Calculated properties

HSE06 ΔSCF on r2SCAN+rVV10 geometries gives a surface Zr atom (bonded to 6 O, and to N of the adsorbate; 0.8 Å below the adsorbate-free surface's top heavy atom; one of 2 alike) beside intact adsorbed SiH2(NHtBu)2 on bare monoclinic ZrO2(-111) (coverage 0.75 per nm²) (remark: its lab check passed, but had no case like this; less sure for a transition metal in a compound) a ΔBE(Zr 3d5/2) vs. the substrate peak of -0.06 eV.